Simulation summary

crystal & functional & remark & bond dissociation energy at 0 K [eV] \\
\hline
removal of one fluorine atom from an isolated SbOF molecule to leave SbO & PBE0-D3(BJ)//ωB97X-D3(BJ) & not checked against measurements & 4.56 \\
gas-phase dissociation GeCpCl3 → GeCl3 + Cp & B2GP-PLYP-D3(BJ)//ωB97X-D3(BJ) & not checked against measurements & 2.70 \\